We ran LDA on Sn2Se3 (space group R-3m) and found that its DOS within ~0.2 eV of EF is 0.163 states/eV per atom. We ran PET-MAD-S 1.6 (machine-learned potential) on BeZn3Se4 (space group P-43m) (-1.5% uniaxial strain along [001]) and found that its E(ε) − E(0) is 0.815 meV atom⁻¹ and its uniaxial stress (tension positive) is -0.855 GPa. We ran r2SCAN on Pb3SnMgTe5 (space group R3m) and found that its hole eff. mass (directional harmonic avg.) is 0.144 m_0. When NiH3 (space group R-3c) is calculated with vdW-DF2, the DOS within ~0.2 eV of EF is 0.177 states/eV per atom. We ran PBEsol on HfMnRhNi (space group F-43m) and found that its DOS within ~0.2 eV of EF is 0.833 states/eV per atom, its mean magnitude of the group velocity on the Fermi surface is 3.548 10⁵ m/s, its electron spin polarization in an energy window around EF is -16.98 % and its largest local magnetic moment (spin contribution) is 3.591 Bohr magnetons. We ran PET-OMat-S (machine-learned potential) on Hf3TiRu2 (space group Amm2) and found that its volume per atom is 17.8 Å³/atom. We ran PBEsol on LaMnPtGe2 (space group I-4m2) (-2% biaxial strain in the (001) plane) and found that its strain along the (001) plane normal is 2.015 %. When MnCrIr2 (space group P2/m) is calculated with PET-OMat-S (machine-learned potential), the lowest Γ-point phonon frequency excluding acoustic modes (imaginary reported as negative) is 97.53 cm⁻¹.